Task: estimate the HSE06 on r2SCAN geometries result for B substituting for Ga at an extrinsic stacking fault (ESF) on (0001) in GaN (space group P6₃mc, no. 186) (charge state 0) (remark: not checked against measurements).
Answer: ΔE_seg (site adjacent to the fault plane, nearest position, negative = segregation favored) -0.002 eV and minimum segregation energy among sites near the fault, negative if attractive -0.012 eV